| formula | space group | system | method | remark | result |
|---|---|---|---|---|---|
| orthorhombic TaNi3 | Fmmm | - | r²SCAN | - | average DOS within approximately ±0.4 eV of the Fermi level 0.419 states/eV per atom |
| tetragonal NbMoN | P4/nmm | (100) surface, 10.8 Å thick film | HISS | doubtful: it includes the strain energy of another functional's geometry | surface energy per unit area 3.54 J m⁻² |
| tetragonal LaRhNiSnSb | P4/nmm | (100) surface, 6.6 Å thick film | PBEsol+DMFT | - | maximum long-time d-shell magnetic moment in the paramagnetic phase 0.127 μB; maximum equal-time d-shell moment 1.183 μB; quasiparticle mass renormalization 1.187 |
| wolframite-type gallium tantalate | P2/c | (010) surface, 5.6 Å thick film | r²SCAN | doubtful: the cells may differ in a second way, such as a distortion that only some of them made, so their differences needn't come from the stated change | surface energy per unit area 0.79 J m⁻² |
| rhombohedral LiSr3Be3B3O9F4 | R3m | point defect S(F) (3-fold site), 1/8 substitution | GGA-PBEsol | - | substitution energy E_sub 6.89 eV |
| rhombohedral InS (indium monosulfide) | R-3m | two-dimensional structure, 1L | r2SCAN+D3(BJ)-ATM+SOC | - | CBM effective mass 0.25 m₀ |
| MoZn3 | Pm-3m | - | vdW-DF-cx | - | average DOS within approximately ±0.2 eV of the Fermi level 0.251 states/eV per atom; Fermi velocity averaged over the Fermi surface 4.762 10⁵ m/s |
| PtCuAl4 | C2/m | (001) surface, 21.1 Å film | r2SCAN+SOC | doubtful: it includes the strain energy of another functional's geometry | surface energy per unit area 1.92 J m⁻² |
| triclinic Zn2Sn2PBi2Sb | P1 | - | GGA-PBEsol | - | ΔHf 0.02 eV per atom |
| CrRh8 | - | film, in (100) orientation,, slab thickness ca. 8 Å, Miller indices {110} in the underlying cubic lattice, Au substitution at the outermost Rh positions | LDA | - | calculated VBM–CBM gap 0.00 eV |
| hexagonal LiTaO2 | P6_3/mmc | (11-20) surface, 5.8 Å thick film | r²SCAN | - | IP 3.03 eV |
| tetragonal V2Fe3Al | P4/mmm | (110) surface, 8.0 Å thick film | r²SCAN | doubtful | surface energy per unit area 2.34 J m⁻² |
| full-Heusler MnCo2Al | - | (110) surface, 4.0 Å thick film | GGA-PBEsol | doubtful | net magnetization 0.93 μB/atom |
| orthorhombic SrScPO | Pmc2_1 | point defect S(O), 1/8 substitution | r²SCAN | - | length of lattice vector a 4.628 angstrom; length of lattice vector b 6.859 angstrom; c 6.123 angstrom; average nearest-neighbor distance at the 2-coordinate dopant site 2.448 angstrom; volume change per atom 2.268 % |
| Ca5ZnO6 | C2/m | (010) surface, 5.0 Å film | GGA-PBEsol | - | surface energy per unit area 1.63 J m⁻² |
| tetragonal Al4SnSiTe2 | I-4 | - | r²SCAN | doubtful | CBM effective mass 0.36 m₀ |
| rhombohedral ZrNbFeCo3 | R3m | - | GGA-PBEsol | - | ΔHf -0.26 eV per atom |
| orthorhombic La4PtPd3 | Pmm2 | - | r²SCAN | - | volume per atom 25.5 Å³/atom |
| tetragonal Sc4TiAl3 | P4/mmm | neutral point defect v(Ti), pure-element reservoirs, 32-atom supercell | r²SCAN | doubtful: it includes the strain energy of another functional's geometry | formation energy 0.43 eV |
| orthorhombic Nb2W2Mo | Fmm2 | (110) surface, 9.1 Å thick film | rev-vdW-DF2 | - | work function Φ 4.28 eV |
| C15 NbCr2 | Fd-3m | point defect Mg(Nb), 1/8 substitution | HSE | - | average DOS within approximately ±0.4 eV of the Fermi level 0.510 states/eV per atom |
| tetragonal LaYP2 | P4/mmm | neutral point defect v(P) (next to 4 La and 2 Y), 32-atom supercell | r²SCAN | - | average DOS within approximately ±0.4 eV of the Fermi level 0.244 states/eV per atom |
| Sc8N5 | R-3m | neutral Sc interstitial, 52-atom cell | r²SCAN | - | maximum displacement of a host atom from its unrelaxed position 0.332 angstrom |
| trigonal Ba2Ag6In | P-3m1 | (10-10) surface, 10.9 Å thick film | mBEEF | doubtful: it includes the strain energy of another functional's geometry | surface energy per unit area 0.42 J m⁻² |
| PtNi2CuAl4 | P4mm | - | r²SCAN | - | length of lattice vector a 2.921 angstrom; c 11.91 angstrom; mass density 7.908 g cm⁻³; avg. NN distance rNN 2.521 angstrom; shortest interatomic distance d_min 2.468 angstrom |
| monoclinic YScAlInN4 | Cm | - | r²SCAN | - | length of lattice vector a 10.72 angstrom; length of lattice vector b 3.219 angstrom; c 5.545 angstrom |
| monoclinic Ga5AlAs2Sb4 | Pm | point defect Sn(Al), 1/4 substitution | PET-OMat-S (machine-learned potential) | - | substitution energy E_sub 0.72 eV |
| trigonal LaHfSbO6 | P312 | - | HSEsol | - | calculated Eg (direct) 5.148 eV |
| La2RhNiB2N2 | P-4m2 | neutral N vacancy, 32-atom cell | r2SCAN+rVV10 | - | average DOS within approximately ±0.4 eV of the Fermi level 0.327 states/eV per atom |
| orthorhombic YCo2AlC | Cmcm | point defect Cu(Co), 1/12 substitution | GGA-PBEsol | - | average DOS within approximately ±0.4 eV of the Fermi level 0.570 states/eV per atom |
| CoPtNi2 | I4/mmm | (100) surface, 3.6 Å film | HSE | - | calculated VBM–CBM gap 0.00 eV |
| tetragonal Mg4IrCu | P4/mmm | - | PET-OMat-S (machine-learned potential) | without LO-TO splitting | ω_max(Γ) 342 cm-1 |